Computed values

| formula | space group | case | method | remark | result |
|---|---|---|---|---|---|
| P21/c HfO2 with 3.12% of the cations replaced by Ba, charge-balanced by O vacancies at 1.56% site concentration | - | film constrained in plane to the (111) net of the polar phase, biaxially strained by -2%, own lowest-energy orientation, alloy modeled by one Hf31BaO63 SQS | HSE06 on r2SCAN+rVV10 geometries | not checked against measurements; the monoclinic phase is strongly distorted | theoretical band-gap energy (counting any defect levels) 5.81 eV |
| bare Nb(110) | - | - | PBEsol on r2SCAN+rVV10 geometries | - | workfunction 4.61 eV |
| α-cristobalite SiO2(101) surface with 4.9 single silanol groups per nm² | - | O atom (in C6H19N3OTa; bonded to H and Ta; accepting 2 H bonds from O, donating an H bond to O) of the adsorbed product of the step O-Ta(NMe2)4* + H2O → O-Ta(NMe2)3(OH)* + HNMe2 (earlier: Ta(NMe2)5 binds at O-H and loses NMe2 as HNMe2), coverage 0.61 × 10¹⁴ cm⁻² | r2SCAN ΔSCF on r2SCAN+rVV10 geometries | not checked against measurements; the product may have lower forms | ΔEB(O 1s) relative to O bound to 2 H in H2O(g) -3.08 eV; O 1s initial-state shift vs. O bound to 2 H in H2O(g) 0.04 eV; screening contribution to the O 1s binding energy shift with respect to O bound to 2 H atoms in gaseous H2O -3.12 eV |
| bare TiN(100) | - | reaction ethanedithiol → C2H5S2* + H* (by S-H scission, on the surface's metal atoms; ethanedithiol = 1,2-ethanedithiol), 1.16 nm² cell | r2SCAN+rVV10 | a structure isn't fully relaxed | Bader atomic charge of the S atom taking part in the reaction, at the transition state -0.32 e; Bader atomic charge of the H atom taking part in the reaction, at the transition state -0.19 e |
| Mo substituting for Rh at the Σ3 (111)[1-10] symmetric tilt grain boundary in CsCl-type RhAl | - | one solute atom per 0.61 nm² | r²SCAN | not checked against measurements | minimum segregation energy over all sites, relative to a substitutional site in bulk RhAl (negative if bound) -0.62 eV |
| NH3/GaP(110), clean surface | - | coverage 0.80 × 10¹⁴ cm⁻², molecular state | rev-vdW-DF2//r2SCAN+rVV10 | the same calculation in r2SCAN+rVV10 missed its lab check | adsorption energy (negative if bound) -1.29 eV |
| aqueous [Ba(HO2)(OH)(H2O)5] | - | capped octahedral, singlet, ligand bound by 1 O, protonated at O; ligand, in any protonation state: peroxide | ωB97M-V/SMD//B3LYP-D4 with 12 explicit outer waters | - | intrinsic atomic orbital charge summed over the explicit outer waters -0.13 e |
| bare Ru(0001) | - | trichloro(cyclopentadienyl)hafnium adsorbed, 1.01 nm² cell, gas at 10 Pa | transition-state theory on rev-vdW-DF2//r2SCAN+rVV10 | this method missed its lab check on desorption; the adsorbed molecule has a nearly broken bond | common logarithm of the fraction of sites occupied by the intact molecule at equilibrium at 250 °C, disregarding reactions 0.0 |
| isolated system of one neutral rhenium atom and one neutral bismuth atom | - | lowest-energy spin-unrestricted solution found | scalar-relativistic r2SCAN | - | ⟨S²⟩(R = 0.45 Å) 1.54; ⟨S²⟩(R = 0.5 Å) 2.00; ⟨S²⟩(R = 0.6 Å) 0.00; ⟨S²⟩(R = 0.7 Å) 0.00; ⟨S²⟩(R = 0.8 Å) 0.00; ⟨S²⟩(R = 0.9 Å) 0.00 |
| gaseous BH(OiPr) | - | name: hydrido(isopropoxo)boron | ωB97X-D3(BJ) | - | zero-point energy 2.987 eV |
| gaseous ReO2F⁺ | - | doublet, cation of: fluorodioxorhenium | ωB97X-D3(BJ) | - | harmonic normal-mode frequency no. 1 of 6 counted from the lowest 160 1/cm; harmonic normal-mode frequency no. 2 of 6 counted from the lowest 231 1/cm; harmonic normal-mode frequency no. 3 of 6 counted from the lowest 375 1/cm; harmonic normal-mode frequency no. 4 of 6 counted from the lowest 792 1/cm; harmonic normal-mode frequency no. 5 of 6 counted from the lowest 1105 1/cm; harmonic normal-mode frequency no. 6 of 6 counted from the lowest 1160 1/cm |
| InGaZnO4 quenched into the amorphous state at 3 K ps⁻¹ | - | O atom (of a hydroxyl; neighbours Zn at 1.97 Å (which has 4 O), Zn at 2.05 Å (4 O), In at 2.23 Å (6 O); H at 0.988 Å; 0.99 Å from the defect) at interstitial H (charge +1; as a hydroxyl; nearest metals In at 2.3 Å, Zn at 2.4 Å, Zn at 2.4 Å, Ga at 2.7 Å and In at 2.8 Å), spectral broadening 1 eV, measured ZnO peak used as the energy calibration standard | r2SCAN with a full core hole | not checked against measurements; a learned potential made the glass; includes a lasting rearrangement of the glass | O K-edge absorption cross section at the 1st of 2 peaks 1.16 Mb; O K-edge absorption cross section at the 2nd of 2 peaks 1.15 Mb |
| ferroelectric orthorhombic HfO2 | - | Ti_i diffusion, path: the lowest for long-range travel along one line, charge +2 | r²SCAN | depends on the cell's size; a change of spin could lower the barrier; not checked against measurements | Em 2.82 eV; volume of migration, defined as +∂Em/∂p -1.8 Å^3 |
| decomposition IrH(PF3)4* → Ir(PF3)4* + H* over Si-terminated IrSi(011), indexed with b < a < c | - | - | harmonic transition-state theory on RPBE//rev-vdW-DF2 | the barrier may be too low, as DFT didn't follow the whole path; the reactant is unbound in this method, so this means little | decadic logarithm of the forward rate coefficient in s⁻¹ at 200 °C 7.7; decadic logarithm of the forward rate coefficient in s⁻¹ at 300 °C 8.6; decadic logarithm of the forward rate coefficient in s⁻¹ at 400 °C 9.2 |
| (Al, Ta) co-doped rutile TiO2 with 1 Al and 1 Ta on Ti sites in 8 formula units | - | most stable candidate in the search, +2% biaxially strained (001) layer with Cm symmetry, rutile prototype axes with b ≥ a, monodomain at 0 K with no strain relaxation | r2SCAN+rVV10 with PBEsol's Born charges and ε∞ | this method missed its lab check; the cell is polar, so this may be a frozen ferroelectric's response; r2SCAN+rVV10 missed a lab check of how strain shifts anatase's soft mode; undoped rutile TiO2 comes out much too soft | out-of-plane ΔP at 1 MV/cm (softer polarity) 8.38 μC cm⁻²; stored energy density at an out-of-plane field of 1 MV/cm in the softer direction 4.20 J/cm³ |
| PdTl2 | I4/mcm, #140 | r2SCAN-relaxed structure | r2SCAN + Boltzmann transport with a constant mean free path | not checked against measurements | [ρ(B) − ρ(0)]/ρ(0) (orbital, B ⊥ J, mean of three axes, Bλ = 100 T nm) 3.0 %; [ρ(B) − ρ(0)]/ρ(0) (orbital, B ⊥ J, mean of three axes, Bλ = 1000 T nm) 87 %; orbital Δρ/ρ (B ∥ I, three-axis average, Bℓ = 100 T nm) 1.4 %; orbital Δρ/ρ (B ∥ I, three-axis average, Bℓ = 1000 T nm) 27 % |
| amorphous Al2O3 between Pt(111) electrodes | - | Al atom (bonded to 6 O at 1.79 to 2.27 Å; 3.9 Å into the amorphous Al2O3 from the electrode's outer plane) in a stack | LAK ΔSCF on r2SCAN geometries | atoms' shifts narrowly missed their lab check; one small model of the interface; the shift's zero is unsure by a few tenths of an eV; the frozen core made Al's shifts 12% off in test molecules | aluminum 2p binding energy minus its average over the amorphous Al2O3 region 3 to 5.5 Å away from the metal 0.01 eV |
| gas-phase reaction ZrCp(OH)3 → ZrCp(OH)2 + OH | - | - | ωB97M(2)//PBE0-D3(BJ) | not checked against measurements | bond-breaking enthalpy at 298 K 490.6 kJ/mol |
| monoclinic ZrO2 | - | vacancy on the Zr sublattice, charge -1, spin 1/2, about C1 symmetry, nucleus: Zr with 7 O at 2.04 to 2.39 Å, 3.34 Å from the atom with the most spin | HSE | the state is in doubt; the isotropic part is numerically unsure by about 3 MHz; the isotropic part lacks core polarization | isotropic component of the ⁹¹Zr hyperfine tensor 2.61 MHz |
| WO(OH)Cl2* → WOCl2* + OH* on Si-terminated tetragonal WSi2(112) | - | - | r2SCAN+rVV10//rev-vdW-DF2 | this method puts whole depositions too far uphill; the surface itself rearranges | reaction energy for separately adsorbed reactants and products -0.83 eV |
| AlMe2Cl adsorbed on GaN(0001), with H on three in four of the top Ga atoms | - | coverage 0.95 × 10¹⁴ cm⁻², molecular state | RPBE-D3//r2SCAN+rVV10 | not checked against measurements; the slab has an unscreened polarization field; a bond of the surface opens | adsorption energy relative to half a free dimethylaluminum chloride molecule, [AlMe2Cl]2 -0.89 eV |
| gas-phase reaction MgCp2 → MgCp + Cp | - | - | a collision-limit estimate on PBE0-D3(BJ) | not checked against measurements | upper-bound log10 k(p→∞) at 200 °C, with k in s⁻¹ -16.4; upper-bound log10 k(p→∞) at 300 °C, with k in s⁻¹ -10.1; upper-bound log10 k(p→∞) at 400 °C, with k in s⁻¹ -5.7 |
| the reaction Ni(iPr-dad)2* → Ni(CH3CH(CH2)NCHCHNCH(CH3)CH3)(iPr-dad)* + H* on Ni-terminated δ-Ni2Si(100) (axes b < a < c) | - | iPr-dad: 1,4-diisopropyl-1,4-diazabutadiene | r2SCAN+rVV10//rev-vdW-DF2 | the same calculation in rev-vdW-DF2 missed its lab check; the barrier may be too low, as DFT didn't follow the whole path | transition-state energy relative to the gas-phase reactant -1.85 eV |
| TiAl3 | I4/mmm | dissolved Ag, rich limits set by the pure elements or spontaneous vacancies, ignoring other compounds | RPBE on r2SCAN geometries | the same calculation in r2SCAN missed its lab check; this route is in doubt | equilibrium activation energy for diffusion by the Al vacancy mechanism, relative to its most stable site (Ti-rich limit) 2.55 eV; activation energy for Al-vacancy-mediated diffusion at equilibrium under Al-rich conditions, referenced to the most stable site 3.63 eV |
| neutral complex [Ti(C2H4NO2)(OH)3(H2O)] in water | - | distorted octahedral, singlet, ligand bound by 1 amine N and 1 carboxyl O; ligand, in any protonation state: glycinate | B3LYP-D4/C-PCM with no outer waters | - | O–H bond length of the H with the most positive partial charge 0.971 angstrom; zero-point vibrational energy (ZPVE) 348.5 kJ/mol; CN of Ti 6 |
| a single Ru adatom on Cu(111) under 1.5% of biaxial tension | - | - | RPBE | the same calculation in r2SCAN+rVV10 missed its lab check on metal adatoms | adsorption energy referenced to the isolated gas-phase atom (negative if bound) -2.724 eV |
| ZnO | - | Ru interstitial | HSE | a lower state may be missing; less sure for a partly filled d or f shell; the host's gap may be too narrow; this method missed its lab check | (3+/2+) thermodynamic transition level above the valence band edge 1.00 eV; (3+/2+) thermodynamic transition level below the conduction band edge 1.55 eV |
| the gas-phase reaction PtMe2(tmeda) → PtMe2 + tmeda | - | tmeda: tetramethylethylenediamine | PBE0-D3(BJ) | not checked against measurements | bond-breaking enthalpy at 298 K 204.2 kJ/mol; reaction entropy ΔSr (298 K, 1 bar) 211 J/(mol K) |
| amorphous oxide with a metal composition of In:Ga:Zn = 1:1:4 | - | O atom (neighbours Ga at 1.84 Å (which has 4 O), Zn at 1.86 Å (3 O), In at 2.14 Å (5 O); 2.74 Å from the defect) at an O vacancy (charge +1; the missing O was bonded to 1 In and 3 Zn; nearest metals Zn at 1.7 Å, Zn at 1.7 Å, Zn at 1.9 Å, In at 2.4 Å and Ga at 3.6 Å) | HSE06 on r2SCAN geometries | a learned potential made the glass; this form is never the stable one in HSE06 | s contribution to the local spin moment in the PAW sphere 0.004 electrons; p-projected spin density integrated over the atomic PAW sphere 0.045 electrons |
| RP-structured Ca2TiO4 | - | 0% biaxially strained (001) film, orthorhombic Pbca, axes as in the undistorted Ruddlesden-Popper cell, a ≤ b | GGA-PBEsol | not checked against measurements | lattice parameter a 3.814 angstrom; lattice constant b 3.814 angstrom; c 11.780 angstrom; volume per f.u. 85.67 Å^3; average cation–anion–cation bond angle between linked octahedra 157.0 degrees |
| Ge | - | As interstitial, BTE-RTA, T = 300 K, q = -1, n_def = 1e20 cm⁻³, carrier-phonon scattering not included | PBEsol (partly with r2SCAN force constants) + T-matrix and Boltzmann transport | the same calculation in r2SCAN missed its lab check on dopants that give free carriers; from a small supercell, whose images affect the defect strongly; the host's gap nearly or wholly closes in this functional | phonon frequency f_50 at 50% of the accumulated κph 0.81 THz; cutoff phonon mean free path for 50% accumulation of κ_lat 970 nm |
| isolated system of one neutral fluorine atom and one neutral osmium atom | - | pair potential normalized to the Coulomb repulsion of the bare nuclei, lowest electronic state obtained | scalar-relativistic r2SCAN | not checked against measurements; lacks spin-orbit coupling, which matters here | screening function at r = 0.8 Å 0.0137; screening function at r = 0.9 Å 0.00899; screening function at r = 1 Å 0.00584; screening function at r = 1.1 Å 0.00364; screening function at r = 1.2 Å 0.00209; screening function at r = 1.3 Å 0.00104 |